DFT results

Crystal; Case; Method; Remark; Result
InGaZnO4 (amorphous); "O atom (bonded to 3 In and 1 Ga; 3.75 Å from the defect) at an O vacancy (charge +2; the missing O was bonded to 2 In, 1 Ga and 1 Zn; nearest metals Ga at 2.2 Å, Zn at 2.4 Å, In at 2.4 Å, In at 3.0 Å and Zn at 3.4 Å)"; DFT-r2SCAN; "such values missed their lab check; a learned potential made the glass"; "¹⁷O QCC (C_Q) -2.65 MHz; EFG asymmetry parameter η 0.70"
amorphous In-Zn oxide (In:Zn = 1:1); "O atom (bonded to 3 In and 1 Zn; 3.50 Å from the defect) at an O vacancy holding one H (charge +1; as H on metal; the missing O was bonded to 1 In and 3 Zn; nearest metals Zn at 1.9 Å, Zn at 2.0 Å, Zn at 2.1 Å, Zn at 2.7 Å and In at 3.0 Å)"; LAK on r2SCAN geometries; "such values missed their lab check; a learned potential made the glass; includes a lasting rearrangement of the glass; the sign means little, as η is near 1"; ¹⁷O QCC (C_Q) -2.49 MHz
amorphous In-Ga-Zn-O (In:Ga:Zn = 2:1:1); "O atom (bonded to 1 In, 1 Ga and 1 Zn; 2.46 Å from the defect) at interstitial H (charge -1; as H on metal; nearest metals In at 1.8 Å, In at 1.9 Å, Ga at 2.8 Å, In at 3.4 Å and Ga at 3.5 Å)"; HSE06 on r2SCAN geometries; "such values missed their lab check; a learned potential made the glass; usually not the lowest form at this charge"; ¹⁷O QCC (C_Q) 4.27 MHz
amorphous In-Ga-Zn-O (In:Ga:Zn = 4:2:3); "O atom (bonded to 2 In and 2 Zn; 3.32 Å from the defect) at an O vacancy holding one H (charge -1; as H on metal; the missing O was bonded to 1 In, 1 Ga and 1 Zn; nearest metals Ga at 1.4 Å, In at 1.8 Å, Zn at 2.2 Å, In at 3.2 Å and Zn at 3.3 Å)"; HSE06 on r2SCAN geometries; "such values missed their lab check; a learned potential made the glass; it may ionize in a larger cell; metals trap two of the electrons, and in HSE06 such forms are almost never as stable as charge +1"; ¹⁷O QCC (C_Q) 2.36 MHz
amorphous oxide of Ga and Zn in the atomic ratio 2:1; O atom (bonded to 3 Ga at 1.83 to 1.98 Å) (the lower in coupling of 2 such), pristine, quenched model 2; HSE06 on r2SCAN geometries; "such values missed their lab check; a learned potential made the glass"; ¹⁷O QCC (C_Q) 4.65 MHz
amorphous oxide of In and Zn in the atomic ratio 1:3; O atom (bonded to 4 Zn at 1.94 to 2.08 Å), pristine, quenched model 1; LAK on r2SCAN geometries; "such values missed their lab check; a learned potential made the glass; the sign means little, as η is near 1"; ¹⁷O QCC (C_Q) 1.32 MHz
amorphous In-Zn oxide (In:Zn = 1:2); "O atom (bonded to 1 In and 3 Zn; 3.37 Å from the defect) at an O vacancy (charge 0; the missing O was bonded to 2 In and 2 Zn; nearest metals In at 2.0 Å, Zn at 2.0 Å, Zn at 2.1 Å, In at 2.4 Å and Zn at 3.4 Å)"; HSE06 on r2SCAN geometries; "such values missed their lab check; a learned potential made the glass; it may ionize in a larger cell"; ¹⁷O QCC (C_Q) 1.45 MHz
Ga2O3 (amorphous); "O atom (bonded to 3 Ga; 2.71 Å from the defect) at interstitial H (charge -1; as a hydroxyl; nearest metals Ga at 2.4 Å, Ga at 2.4 Å, Ga at 2.8 Å, Ga at 3.2 Å and Ga at 3.4 Å)"; LAK on r2SCAN geometries; "such values missed their lab check; a learned potential made the glass; metals trap two of the electrons, and in HSE06 such forms are almost never as stable as charge +1; includes a lasting rearrangement of the glass"; ¹⁷O QCC (C_Q) 5.12 MHz
amorphous In-Ga-Zn-O (In:Ga:Zn = 1:1:2); "O atom (bonded to 1 In, 1 Ga and 2 Zn; 3.27 Å from the defect) at interstitial H (charge -1; as H on metal; nearest metals Ga at 1.7 Å, In at 1.9 Å, Zn at 2.7 Å, In at 3.1 Å and Zn at 3.2 Å)"; HSE06 on r2SCAN geometries; "such values missed their lab check; a learned potential made the glass; usually not the lowest form at this charge"; ¹⁷O QCC (C_Q) -3.64 MHz
amorphous In-Ga-Zn-O (In:Ga:Zn = 5:1:6); "O atom (bonded to 2 In and 2 Zn; 3.51 Å from the defect) at an O vacancy (charge +2; the missing O was bonded to 1 In and 3 Zn; nearest metals Zn at 2.0 Å, In at 2.3 Å, Zn at 2.4 Å, Zn at 2.5 Å and In at 3.6 Å)"; LAK on r2SCAN geometries; "such values missed their lab check; a learned potential made the glass"; ¹⁷O QCC (C_Q) 1.72 MHz